Computed values

Calculations on the (001) surface of BiInF8 (space group C2) with r2SCAN+rVV10 (remark: the crystal distorts in a learned potential) yield a semilocal ionisation energy of 10.11 eV and a semilocal electron affinity of 7.82 eV.
Calculations on CsTa14W20Sb4 (space group P4/mmm) with DFT-r2SCAN yield a volume of 19.1 Å³/atom.
With r2SCAN+rVV10, we obtain for TlInSb2 (space group I-42d) a formation energy of -0.03 eV/atom.
Calculations on VGaB (space group Cmcm, orthorhombic) with DFT-r2SCAN (remark: the magnetic order is undecided) yield a magnetic moment of 0.00 μB/atom.
Calculations on CsSe<sub>4</sub>S<sub>5</sub> (space group P-1, triclinic) with r2SCAN+rVV10 yield a density of 3.29 g/cm³, an energy above competing phases of 72 meV/atom and a cohesive energy of 2.90 eV/atom.
With DFT-HSE06, we obtain for Zn<sub>3</sub>MoN<sub>4</sub> (space group P6<sub>3</sub>mc, hexagonal) a formation energy of -0.22 eV/atom.
With r2SCAN+rVV10, we obtain for the Sr<sub>3</sub>AlN<sub>3</sub>(120) surface (space group P2<sub>1</sub>/c, monoclinic) (remark: may be polar) a surface energy of 0.96 J/m2.
With DFT-PBEsol, we obtain for the KBa<sub>12</sub>Sr<sub>3</sub>Ir<sub>8</sub>Ta<sub>8</sub>O<sub>48</sub>(110) surface (space group F-43m, cubic) a surface energy of 1.67 J/m2.
Calculations on SrCa<sub>2</sub>SnTe<sub>4</sub> (space group Cm, monoclinic) with DFT-r2SCAN yield a bulk modulus of 34 GPa.
With DFT-r2SCAN, we obtain for Ni<sub>6</sub>SnSb (space group P-6m2, hexagonal) a bulk modulus of 187 GPa.
Calculations on the α-manganese arsenide(20-21) surface (space group P6<sub>3</sub>/mmc, hexagonal) with DFT-r2SCAN yield a surface energy of 1.19 J/m2.
With DFT-r2SCAN, we obtain for Cs<sub>2</sub>Zr<sub>6</sub>TiTa<sub>2</sub>C<sub>6</sub>Bi<sub>4</sub> (space group R-3, rhombohedral) a surface energy of the lowest termination of the easiest face of 0.06 J/m².
Calculations on HgZnGa<sub>3</sub>As<sub>3</sub>Se<sub>2</sub> (space group Cc, monoclinic) with DFT-r2SCAN yield a formation energy of -0.48 eV/atom.
With DFT-r2SCAN, we obtain for AcThRh<sub>2</sub> (space group Pmmn, orthorhombic) a formation energy of -0.85 eV/atom.
With rev-vdW-DF2, we obtain for BiTe2 (space group P-3m1) a magnetic moment of 0.00 μB/atom.
Calculations on Th<sub>2</sub>Pd<sub>6</sub>Ge (space group Fm-3m, cubic) with DFT-r2SCAN yield a magnetic moment of 0.00 μB/atom.